r2SCAN predicts that Mn2Ga3 in P-3m1, trigonal (magnetic moments reversed on every other (11-20) plane) has a magnetization M of 0.0 μB per atom.